Within PBEsol, Na₃AgS₂ (sodium silver sulfide) (space group Ibam, No. 72) (biaxially strained by +0.5% in the (001) plane) (remark: without LO-TO splitting) is found to have a highest-frequency Γ mode without LO–TO splitting of 318 cm⁻¹.